DFT results

Co0.87P0.13 amorphous alloy
functional: r2SCAN
remark: a learned potential made the glass
constant-volume specific heat (harmonic approximation, 100 K): 0.237 J/(g K)
constant-volume specific heat (harmonic approximation, 150 K): 0.324 J/(g K)
constant-volume specific heat (harmonic approximation, 200 K): 0.369 J/(g K)
constant-volume specific heat (harmonic approximation, 250 K): 0.395 J/(g K)
constant-volume specific heat (harmonic approximation, 300 K): 0.411 J/(g K)
constant-volume specific heat (harmonic approximation, 400 K): 0.428 J/(g K)

amorphous lanthanum yttrium aluminum oxynitride (Y/(La+Y+Al) = 0.24, Al/(La+Y+Al) = 0.22, N/(N+O) = 0.48)
functional: r2SCAN+rVV10
remark: a learned potential made the glass
constant-volume specific heat (harmonic approximation, 100 K): 0.176 J/(g K)
constant-volume specific heat (harmonic approximation, 150 K): 0.250 J/(g K)
constant-volume specific heat (harmonic approximation, 200 K): 0.304 J/(g K)
constant-volume specific heat (harmonic approximation, 250 K): 0.341 J/(g K)
constant-volume specific heat (harmonic approximation, 300 K): 0.368 J/(g K)
constant-volume specific heat (harmonic approximation, 400 K): 0.401 J/(g K)